AlN(10-10), with one NH2 on each top Al and one H on each top N, reaction N-AlMeCl* + NH2 → N-AlCl(NH2)* + Me (ligand's substitution by a radical; following N-H* + AlMe2Cl → N-AlMeCl* + CH4; the grafted Al is bonded to one N and one NH2 of the surface), 0.93 nm² cell by RPBE//r²SCAN+rVV10 (remark: not checked against measurements) -> E_act (adsorbed reactants → TS) 1.01 eV, barrier height measured from the separated reactants 1.00 eV, reverse barrier height measured from the adsorbed product state 2.04 eV
Ta₂C (tantalum carbide) (P3̄m1, No. 164), vacancy-assisted Y migration, Ta-site substitutional–vacancy pair, vacancy also on the Ta site by r2SCAN meta-GGA (remark: not checked against measurements; activation energies built on it missed their lab check) -> migration barrier within the (001) plane 4.25 eV, upper-bound activation energy for migration in three dimensions 6.69 eV, energy of the highest solute–vacancy exchange transition state above the lowest-energy solute–vacancy pair 3.13 eV
a layer of atomic O on the stepped Ru(10-15) surface, 4.9 O atoms/nm² by RPBE on rescaled rev-vdW-DF2 geometries (remark: the same calculation in rev-vdW-DF2 missed its lab check on pure metals) -> average O adsorption energy referenced to gaseous H₂O less H₂, negative if exothermic -0.21 eV
(110) surface of GaAs with one OH group bonded to each outermost gallium and one hydrogen atom to each outermost arsenic, band of the bend of OH bonded to Ga (the higher in wavenumber of 2 such; 2 modes per cell) at the reacting site after the step O-H* + MoO2Cl2 → O-MoO2Cl* + HCl, 1.4 nm² surface cell by GGA-PBEsol (remark: not checked against measurements; the product may have lower forms; rough, from few k-points) -> integrated IR absorption intensity per cell, summed over both in-plane polarisations 250 km/mol
Ta₂Si (tantalum silicide) (I4/mcm, No. 140), freestanding 1.76 nm (101) film, 27 atomic planes, Ta termination top and bottom, bulk-truncated d_12(Ta–Si) = 0.34 Å, 300 K, I ∥ [11̄1̄] by r2SCAN meta-GGA (remark: not checked against measurements) -> ballistic Landauer conductance per width 5.93 G₀/nm, ballistic conductance per unit cross-sectional area 0.261 ×10¹⁵ S/m², ballistic conductance per unit area normalised by its bulk value 0.571, conductivity relative to bulk at the same constant relaxation time 0.253
dimerized Ge(100)-(2×1) with one terminal Ge-F bond per dimer atom, etch step (*Ge)2GeF2 + H2O(g) → (*Ge)GeF2(OH) + *GeH (H2O breaking the Ge-Ge back bond; once the site has reacted with 1 F2), cell area 1.28 nm² by rev-vdW-DF2//r²SCAN+rVV10 (remark: not checked against measurements) -> initial-state adsorption energy E_ad (negative for binding) -0.67 eV, reaction energy from separated reactants to product 0.20 eV, reaction energy from separated reactants to product at the most favorable site found 0.14 eV
MgO (Fm-3m), Hf on Mg's site, charge +1, spin 1/2, about D4h symmetry, nucleus: O with 6 Mg at 2.08 to 2.11 Å, 4.71 Å from the atom with the most spin, mean of 8 alike by HSE06 hybrid DFT -> smallest-magnitude principal value of the ¹⁷O hyperfine tensor -1.12 MHz, ¹⁷O HFC principal value A_ii (second largest in magnitude) -1.15 MHz, oxygen-17 hyperfine interaction tensor eigenvalue farthest from zero -1.75 MHz, core contribution to the ¹⁷O Fermi contact term 0.06 MHz
missing O atom near the interface of amorphous HfO₂ with amorphous Al₂O₃, 0.1 Å into the amorphous Al2O3 from interface 1, total charge +2, reaction: H in the O vacancy + H on a nearby anion → the vacancy + H2 by HSE06 + transition-state theory with a kT/h prefactor (remark: one path at one site in one model; the vacancy has moved by the end; not checked against measurements) -> log10(k_reverse [s⁻¹]) at 125 °C, incl. ZPE -3.0, log10(k_reverse [s⁻¹]) at 400 °C, incl. ZPE 3.7
anatase-phase TiO₂ with phosphorus substituting for 4 of the titanium atoms and 1 titanium vacancy in 16 formula units, lowest-energy configuration found, zero stress by DFT-LDA (remark: the same calculation in r2SCAN+rVV10 missed its lab check; the rutile cell can't hold a distortion that may lower it; these methods wrongly put other TiO2 phases below rutile) -> total energy referenced to the rutile polymorph 20.1 meV per formula unit
gas-phase insertion Pt(MeCp)(CH3)3 + GeH2 → Pt(GeH2CH3)(MeCp)(CH3)2 by transition-state theory with Eckart tunneling on ωB97M-V//ωB97X-D3(BJ) (remark: this method missed its lab check on rates; part of the path wasn't followed, so the barrier may be higher; overstated, as the saddle lies below the reactants; may be far slower at low pressure) -> log10 rate constant (cm3 molecule-1 s-1, 100 °C, high-P limit) -14.6, log10 rate constant (cm3 molecule-1 s-1, 200 °C, high-P limit) -14.5, log10 rate constant (cm3 molecule-1 s-1, 300 °C, high-P limit) -14.4, log10 rate constant (cm3 molecule-1 s-1, 400 °C, high-P limit) -14.3
Cl substituting for Al at the coincidence interface of NiAl(110) with two sheets of graphene, one solute atom per 1.04 nm², matched at 9:20 surface cells, rotated by 30°, graphene strained by 0.8% and -1.2% by rev-vdW-DF2 (remark: the same calculation in r2SCAN missed its lab check; an idealized interface, with no sites tried inside the graphene) -> free-surface minus interface segregation energy per solute atom (Rice-Wang, negative = embrittling), with the solute on the NiAl fracture surface -0.50 eV
tetragonal perovskite O₃PbTi, Bi on the Ti site by G₀W₀@r²SCAN + r²SCAN relaxation energies (remark: spin-orbit coupling matters here, and is left out; the host's gap is unsure; not converged with the cell's size; not checked against measurements) -> transition level ε(-1/+1) measured from the VBM 1.08 eV
Al(111) (clean surface), ordered monolayer of the amine C6H7N (R-NH2 → RNH2*, R = phenyl), molecular coverage 4.84 nm⁻², 2 per periodic cell by BEEF-vdW on rev-vdW-DF2 geometries (remark: not checked against measurements; a thicker slab binds a little more weakly; not every molecule is bonded to the surface) -> ΔE_rxn per molecule (vs uncoated surface + gas, negative if favourable) -0.48 eV
amorphous InGaO_x (In/Ga = 1/2), O atom (bonded to 1 In and 3 Ga; 2.75 Å from the defect) at an O vacancy (charge 0; the missing O was bonded to 3 In and 1 Ga; nearest metals In at 1.7 Å, Ga at 2.1 Å, In at 2.3 Å, In at 2.4 Å and Ga at 3.0 Å) by r2SCAN meta-GGA (remark: not checked against measurements; a learned potential made the glass; with the core hole its sign may differ) -> initial-state O 1s binding energy relative to the average for oxygen in the defect-free film 0.48 eV, O 1s BE shift (initial state only, same atom, defective minus pristine) 0.26 eV
monoclinic O₂Zr (P2₁/c, No. 14), C on the O site neighboring Ti on the Zr site, charge state -2, at the O site coordinated by 4 Zr at 2.15–2.27 Å by r2SCAN meta-GGA -> Bader effective charge of an individual O atom at a distance of 3.0 Å from the defect center -1.30 e, Bader effective charge of an individual O atom at a distance of 3.1 Å from the defect center -1.30 e, O QTAIM charge (single atom, 3.2 Å from the defect centre, lower-valued of 2 site types there) -1.34 e, q_Bader(O) for one atom 3.2 Å from the defect center (higher of 2 distinct values at this distance) -1.28 e, Bader effective charge of an individual Zr atom at a distance of 3.4 Å from the defect center 2.65 e, Bader effective charge of an individual O atom at a distance of 3.4 Å from the defect center -1.35 e
Cu (Fm3̄m, No. 225), substitutional-interstitial Co-B pair (Co on the Cu site), 108-site supercell, pair separation 1.83 Å, 4 common host neighbors, B coordinated by 5 Cu by PBEsol on rescaled r²SCAN geometries (remark: not checked against measurements; the lone B has another site of nearly the same energy; the functionals find different magnetic states) -> E_b (positive if bound) 0.769 eV
the reaction SiClI* → SiI* + Cl* on Ni/Si-terminated NiSi(010) (axes b < a < c) by optB88-vdW//rev-vdW-DF2 (remark: the same calculation in rev-vdW-DF2 missed its lab check) -> activation energy from the adsorbed reactant 0.62 eV
monoclinic HfO2 (P21/c), Nb on Hf's site next to a vacancy of O, charge -3, spin 1, on the O site with 3 Hf at a mean 2.08 Å, about C1 symmetry, nucleus: Hf with 7 O at 2.04 to 2.26 Å, 3.85 Å from the atom with the most spin by r²SCAN on HSE06 geometries (remark: the ground state is unsure) -> N↑ − N↓ in the atom's Voronoi cell 0.003 electrons
hydroxylated β-Ga₂O₃(010) surface with 5.8 terminal and 5.8 bridging OH groups per nm², O atom (in C2H6GaO3; bonded to O and C) of the adsorbed product of the step O-GaMe2* + O3 → O-GaMe(OOOMe)* (earlier: GaMe3 binds at O-H and loses Me as CH4), surface coverage 0.73 nm⁻² by r²SCAN+rVV10 (remark: the product may have lower forms) -> d_O-O 1.41 Å, O-C bond distance 1.43 Å, height along the surface normal, measured from the adsorbate-free slab's topmost heavy atom 1.9 Å
bare α-Al₂O₃ (11̄02) substrate, surface Al atom (bonded to 5 O, and to O of the adsorbate; 0.2 Å below the adsorbate-free surface's top heavy atom) beside intact adsorbed EtOH, surface coverage 0.82 nm⁻² by r²SCAN on r²SCAN+rVV10 geometries -> ground-state Bader charge of Al 2.51 e, final-state partial charge on Al from Bader analysis, including the charge of the core hole 2.96 e
WSi₂ (tungsten silicide) (I4/mmm, No. 139), vacancy-assisted Ca migration, substitutional on the Si site, paired with a Si vacancy, chemical potentials limited by the elemental phases or spontaneous vacancy formation, competing compounds neglected by PBEsol on r²SCAN geometries (remark: the same calculation in r2SCAN missed its lab check; may not be converged with the cell's size; diffusion in real samples may be far faster) -> activation energy of diffusion with equilibrium vacancies, W-rich 2.13 eV, activation energy of diffusion with equilibrium vacancies, Si-rich 2.80 eV
Ge4Se3S (P-1), H on S's site, an ordered alloy by HSE06 hybrid DFT -> minimum H–Ge interatomic distance in charge state +1 1.79 Å, hydrogen displacement from the lattice site in the +1 charge state 0.94 Å, minimum H–Ge interatomic distance in charge state -1 1.60 Å, hydrogen displacement from the lattice site in the -1 charge state 1.06 Å
InGaZnO₄ (amorphous, surface OH: 6.9 nm⁻²), band of the Ga-O stretch of OH bonded to Ga (mixed with the rock of CH3 bonded to Ga; the higher in wavenumber of 2 such; one mode per cell) at the reacting site before the step O-GaMe2* + H2O → O-GaMe(OH)* + CH4 (earlier: GaMe3 binds at O-H and loses Me as CH4), 1.2 nm² surface cell by GGA-PBEsol (remark: such values missed their lab check in r2SCAN+rVV10; one small patch, and a learned potential made the glass; noisy force constants) -> ω_harm 675 cm-1
amorphous GaZnO_x (Ga/Zn = 2/1), O atom (bonded to 3 Ga and 1 Zn; to 2 Ga and 1 Zn without the defect; 3.07 Å from the defect) at an O vacancy holding one H (charge +1; as H on metal; the missing O was bonded to 2 Ga and 1 Zn; nearest metals Ga at 1.7 Å, Zn at 1.8 Å, Ga at 3.0 Å, Zn at 3.3 Å and Ga at 3.5 Å) by LAK on r²SCAN geometries (remark: such values missed their lab check; a learned potential made the glass) -> ¹⁷O quadrupole coupling C_Q (eQV_zz/h) 2.12 MHz
amorphous In2O3, O atom (neighbours In at 2.11 Å (which has 5 O), In at 2.14 Å (5 O), In at 2.33 Å (6 O), In at 2.39 Å (6 O); 2.53 Å from the defect) at an O vacancy (charge +2; the missing O was bonded to 3 In; nearest metals In at 2.3 Å, In at 2.3 Å, In at 2.6 Å, In at 3.0 Å and In at 3.5 Å), 1 eV broadening, energy scale calibrated to ZnO's measured peak by LAK with a full core hole on r²SCAN geometries (remark: such values missed their lab check; a learned potential made the glass; includes a lasting rearrangement of the glass) -> E_onset (O K-edge, σ = 0.25 Mb) 530.66 eV, intensity-weighted mean energy of the O K-edge absorption (528–548 eV) 538.20 eV, E_peak (O K-edge XAS, peak 1 of 3) 534.2 eV, energy position of oxygen K-edge XANES peak 2 of 3 539.0 eV, E_peak (O K-edge absorption, peak 3 of 3) 542.6 eV
amorphous indium gallium zinc oxide with an atomic ratio of In:Ga:Zn = 2:1:1, In atom (bonded to 6 O; 3.21 Å from the defect) at an O vacancy holding two H (charge +2; as one H on metal and a hydroxyl; the missing O was bonded to 1 In, 2 Ga and 1 Zn; nearest metals Ga at 1.7 Å, Zn at 2.0 Å, In at 2.2 Å, Ga at 2.9 Å and In at 3.8 Å) by HSE06 on r²SCAN geometries (remark: such values missed their lab check, which had only other elements; a learned potential made the glass) -> ¹¹⁵In NMR quadrupolar coupling parameter C_Q 101 MHz
Nb-substituted perovskite KTaO₃ (2 Nb on Ta sites per 8 formula units), solid solution modeled by a single SQS, zero applied stress, Cm space group, a ≤ b ≤ c in pseudocubic notation by PBEsol on r²SCAN+rVV10 geometries (remark: not checked against measurements) -> average Born effective charge of K along the a axis 1.15 e, mean Born effective charge Z*_bb of K 1.15 e, mean Z*_cc(K) 1.15 e, average Born effective charge of Nb along the a axis 8.62 e, mean Born effective charge Z*_bb of Nb 8.62 e, mean Z*_cc(Nb) 8.32 e
reaction Al(EtCp)(CH3)2* → Al(CH3)2* + (EtCp)* on Al/Ru-terminated RuAl(110) by harmonic transition-state theory on r²SCAN+rVV10//rev-vdW-DF2 (remark: the same calculation in rev-vdW-DF2 missed its lab check on barriers; the slab's lower magnetic state isn't used; further bonds break past the saddle) -> log10 of the backward rate constant in site⁻¹ s⁻¹ at 300 °C and unit coverages 7.2, log10 of the reactive sticking coefficient at 300 °C 0.0
initially bare Si(100), with buckled dimers (p(2×2)), then modified (added Br: 8.5 per nm²), recoil ejection of Br from the surface, kick along the outward normal to the Br atom, which has 1 Br-Si bond to the surface and is outermost, 1.18 nm² cell at 0 K by r2SCAN meta-GGA -> initial length of the Br–Si bond to the surface 2.21 Å, net Bader charge of the kicked bromine atom prior to recoil -0.64 e
NiSi₂ (nickel silicide) (Fm3̄m, No. 225), Bi dissolved, element-rich limits at μ_i = μ_i(pure element) or where a vacancy formation energy reaches zero, other compounds neglected by r2SCAN meta-GGA (remark: this method missed its lab check; this route is in doubt) -> Q (V_Si mechanism, equilibrium, Ni-rich, from the most stable site) 0.70 eV, activation energy for Si-vacancy-mediated diffusion at equilibrium under Si-rich conditions, referenced to the most stable site 0.87 eV
4H-SiC (P63mc), B on C's site next to interstitial F, 4H polytype, charge -1, spin 1/2, on the quasi-cubic site of C, about Cs symmetry, nucleus: Si with 1 F at 1.88 Å, 3 C at 1.88 to 1.94 Å and 1 B at 2.03 Å, 2.03 Å from the atom with the most spin, mean of 2 alike by DD-PBE0 on HSE06 geometries (remark: this charge is never the stable one) -> N↑ − N↓ in the atom's Voronoi cell 0.058 electrons
zinc blende AlN with Fe on 16.7% of the cation sites, stress-free, one quasi-random Al40Fe8N48 cell by DFT-LDA (remark: not checked against measurements; an electronic state is unsure; a structure wasn't relaxed in its final electronic state) -> relative energy with respect to the wurtzite phase -43.2 meV per formula unit